Computed values

Q: What does r²SCAN give for BaPbTeO6 (space group P312, #149)?
A: The electric field gradient V_zz at Ba is -8.80 ×10²¹ V/m², the Ba quadrupolar asymmetry parameter η_Q is 0.00, the Ba quadrupolar coupling magnitude is 50.2 MHz, the highest Ba NQR frequency is 25.1 MHz, the electric field gradient V_zz at Pb is 15.0 ×10²¹ V/m² and the Pb quadrupolar asymmetry parameter η_Q is 0.00.

Task: estimate the r2SCAN+rVV10 result for K4LaNp3Te8 (space group R-3m, #166).
Answer: formation enthalpy -1.51 eV atom⁻¹

Q: What does r²SCAN give for La2MgHfO6 (space group P21/c, #14)?
A: The elastic constant C46 is 5.4 GPa.

Q: What does r²SCAN give for MgZr3As4 (space group Cmmm, #65)?
A: The 4d-projected local density of states at the Fermi level per eV per zirconium atom is 0.85, the 4s-projected local density of states at the Fermi level per eV per arsenic atom is 0.007 and the 4p-projected local density of states at the Fermi level per eV per arsenic atom is 0.12.

Q: What does r²SCAN give for Ti4Cu3Au (space group P4mm, #99)?
A: The optical reflectivity R at 450 nm is 49 %, the optical reflectivity R at 550 nm is 64 %, the optical reflectivity R at 633 nm is 61 % and the optical reflectivity R at 650 nm is 60 %.

Task: estimate the r²SCAN result for Ba2SrF8 (space group C2/m).
Answer: shear modulus G 25.2 GPa, elastic modulus 65.9 GPa, Poisson ratio 0.31, ρ_calc 4.96 g/cm³, bulk modulus (K) 55.5 GPa and universal anisotropy factor A_U 1.2

Task: estimate the r²SCAN result for Hf2Pt3Cu (space group P4mm, #99) (remark: metallic, and in good metals electrons carry most of the heat).
Answer: K/G 2.68, compressional wave velocity 4.17 km/s, transverse sound velocity 2.08 km/s, mean sound speed 2.34 km/s, Debye temperature (Θ_D) 272 K and minimum lattice thermal conductivity 0.71 W/mK

Q: What does r²SCAN give for Sr2RhAuIn4 (space group Amm2, #38)?
A: The hyperbolic bandwidth is 0.00 eV and the interband ε_2 averaged over 800–2500 nm is 31.

Task: estimate the r²SCAN result for Sr2Pt4ZnAl3 (space group P-4m2).
Answer: unscreened intraband plasma energy 4.92 eV, minimum Drude plasma frequency over polarization directions 3.59 eV, ħω of the lowest plasmon 12.20 eV, plasmonic quality factor −ε_1/ε_2 at 633 nm 0.68, opaque-surface solar absorptance α_sol 32 % and T_vis of a 10 nm film 33 %

Task: estimate the r2SCAN+rVV10 result for C15H14F2N2Si (space group P-1).
Answer: formation enthalpy -0.21 eV atom⁻¹

Q: What does r²SCAN give for Ir5AuZn6 (space group Immm)?
A: The hyperbolic bandwidth is 0.00 eV and the interband ε_2 averaged over 800–2500 nm is 27.

Task: estimate the HSE result for Mg31ZnO32 (space group Pm-3m).
Answer: calculated energy gap 6.32 eV

Task: estimate the r²SCAN result for Ca2Au3Zn6 (space group P-62m, #189).
Answer: hyperbolic bandwidth 0.00 eV and interband ε_2 averaged over 800–2500 nm 57

Q: What does r²SCAN give for V5Mn4Co (space group P4/mmm, #123)?
A: The optical reflectivity R at 450 nm is 52 %, the optical reflectivity R at 550 nm is 50 %, the optical reflectivity R at 633 nm is 50 % and the optical reflectivity R at 650 nm is 51 %.

Task: estimate the r²SCAN result for Y8C3NSe4 (space group R-3m, #166).
Answer: Se 4p orbital occupancy per atom 4.7 and DOS-weighted average of E − E_F over occupied Se 4p states -4.17 eV

Task: estimate the r²SCAN result for TlAc3O6 (space group Cmc21, #36).
Answer: energy above the hull (EAH) 0.0 meV/atom, cohesive energy 5.90 eV atom⁻¹, ρ_calc 8.87 g/cm³ and formation enthalpy with spin-orbit coupling -2.926 eV atom⁻¹

Task: estimate the r2SCAN+U+rVV10 result for MgVBr4 (space group P2/m).
Answer: hole DOS mass m_dh 18 m_0, N_v at 300 K 1.9e+21 per cm³ and energy offset ΔE to the next same-spin valence band 0.00 eV

Q: What does r²SCAN give for RbK2H3 (space group P-3m1, #164)?
A: The ⟨V_Bader⟩(Rb) is 31.2 Å3, the ⟨V_Bader⟩(K) is 24.5 Å3 and the ⟨V_Bader⟩(H) is 21.4 Å3.

Task: estimate the r2SCAN+rVV10 result for Rb4CaU3S12 (space group Im-3m, #229).
Answer: electric field gradient V_zz at Rb 0.47 ×10²¹ V/m², Rb quadrupolar asymmetry parameter η_Q 0.00, Rb quadrupolar coupling magnitude 1.52 MHz, highest Rb NQR frequency 0.760 MHz and electric field gradient V_zz at Ca 0.00 ×10²¹ V/m²

Q: What does r²SCAN give for ZrNi4Sb (space group F-43m)?
A: The net magnetization is 0.18 μ_B/atom.

Task: estimate the r2SCAN+rVV10 result for SrAg2Sb2 (space group I4/mmm, #139).
Answer: lightness (L*) 71, a* (CIELAB colour) -1, b* value -5 and chroma in the CIE L*a*b* colour space 5

Q: What does r²SCAN give for Ti5Ga2Ge (space group I4/mcm, #140)?
A: The μ_0M_s is 0.38 T and the spin polarisation at the Fermi level is 3 %.

Task: estimate the r2SCAN+rVV10 result for C22H22N4NiO4 (space group P-1, #2).
Answer: C 2p orbital occupancy per atom 2.6, C 2p-band center vs. VBM (occupied states) -5.77 eV, O 2p orbital occupancy per atom 4.7 and O 2p-band center vs. VBM (occupied states) -4.33 eV

Task: estimate the HSE result for β-germanium disulfide (space group P21/c, #14).
Answer: calculated smallest valence-to-conduction band separation at the same k-point 3.47 eV and calculated E_g (with SOC) 3.46 eV
Measurements on GeS2 (amorphous) find an optical gap of 3.07 eV (298 K, Tauc gap).